Computed values

Task: estimate the DFT-r2SCAN result for Co at the Rh Σ3 (112)[11̄0] symmetric tilt GB (fcc) (solute concentration at the boundary of 1 atom/0.71 nm²) (remark: this method missed its lab check).
Answer: minimum segregation energy over all sites, relative to a substitutional site in bulk Rh (negative if bound) -0.12 eV

Q: What does DFT-r2SCAN give for interfacial Mg in the Rh(111)/N-TiN(111) coincidence interface (N-terminated TiN) (on the most loosely packed Rh site, 1.00 nm²/solute, 16:13 matched surface cells, rotated 13.9°, TiN strained by -0.4%/-0.4%) (remark: not checked against measurements; an idealized interface, with no sites tried inside the TiN)?
A: The E_seg relative to a substitutional site in bulk Rh (negative if bound) is -0.13 eV.

Task: estimate the r²SCAN+rVV10 result for Ta at the coincidence interface of Rh(111) with two sheets of graphene (substituting on the most compressed Rh site, one solute atom per 0.81 nm², matched at 13:16 surface cells, rotated by 13.9°, graphene strained by -1.6% and -1.6%) (remark: not checked against measurements; an idealized interface, with no sites tried inside the graphene).
Answer: E_seg relative to a substitutional site in bulk Rh (negative if bound) -0.45 eV

Q: What does DFT-PBEsol give for interfacial W at coincident Rh(111)/w-AlN(0001̄) (N-terminated) (solute coverage 1 atom per 0.75 nm², 4:3 coincidence cell, 30° rotation, AlN strained -0.1% and -0.1%) (remark: not checked against measurements; an idealized interface, with no sites tried inside the AlN)?
A: The minimum segregation energy over all sites, relative to a substitutional site in bulk Rh (negative if bound) is -0.28 eV.